DFT results

We ran RPBE ΔSCF on r2SCAN+rVV10 geometries on an O atom (bonded to C, and to Ti of the surface) of intact adsorbed COS on clean C54-TiSi2(001) (coverage 0.64 × 10¹⁴ cm⁻²) (remark: not checked against measurements; the thin slab distorts; the surface is metastable, as it has a lower form; partly dissociated, with a bond stretched by over 18%) and found that its ΔBE(O 1s) vs. O bonded to C in COS(g) (adsorbate-free surface work function Φ added) is -5.77 eV.

When loss of a C atom from CH2C* to the Si/Ti-terminated Ti5Si3(0001) surface, leaving CH2* + C* is calculated with harmonic transition-state theory on RPBE//rev-vdW-DF2 (remark: the program warned about an electronic state; an adsorbed atom has sunk below the surface), the lg(k_fwd/s⁻¹) at 200 °C is 12.5, the lg(k_fwd/s⁻¹) at 300 °C is 12.7, the lg(k_fwd/s⁻¹) at 400 °C is 12.8 and the log₁₀(k_−1/s⁻¹), reverse step, per site with θ = 1 for each reacting adsorbate, T = 300 °C is -11.3.

When the first transition state in the aqueous oxidation of the Si-Si bond of Si(SiH3)3-SiH3 (a cluster model of silicon) by H2O2 with NH3 (3 further explicit waters, etchant at 1 mol/L, its parts already together, multistep oxidation; at this point: Si-O forms) is calculated with B3LYP-D4/C-PCM (remark: the vibrations don't confirm a saddle), the Si–Si(leaving group) distance is 2.342 Å and the magnitude of the imaginary wavenumber is 25 cm⁻¹.

When F on O's site in amorphous Ga-Zn oxide (Ga:Zn = 5:1) (at an O site originally bonded to Ga at 1.90 Å, Ga at 1.92 Å, Zn at 2.01 Å, Zn at 2.12 Å) is calculated with HSE06 (relaxed in HSE06) (remark: a learned potential made the glass; not checked against measurements; one site in one model; includes a lasting rearrangement of the glass), the energy of the oxygen vacancy filling reaction with half a molecule of F2 (defect charge 0 unfilled and +1 filled, Fermi level at the conduction band minimum, negative if favoured) is -4.25 eV.